* KEuS2 (R-3m): r2SCAN+rVV10 Eu-5d N(E_F) per eV per Eu atom 0.035, Eu-4f N(E_F) per eV per Eu atom 1.77, S-3p N(E_F) per eV per S atom 0.39
* Sr4O3F2 (C2/m): r2SCAN + spin-orbit coupling valence-band spin splitting Δ_v 0.00 meV, valence-band spin-splitting constant 0.00 eV Å, CB spin splitting 0.00 meV, linear spin-splitting coefficient of the conduction band 0.00 eV Å